Computed values

PBEsol on r²SCAN geometries gives the recoil ejection of H from the surface of H/Si(100)-(2×1) (two H per dimer, one on each atom) (kick along the outward normal to the H atom, which has 1 H-Si bond to the surface and is outermost, 1.18 nm² cell at 0 K) (remark: the same calculation in r2SCAN missed its lab check on differences between elements' cohesive energies) an energy cost of removing a neutral hydrogen atom with all atomic positions fixed of 3.51 eV.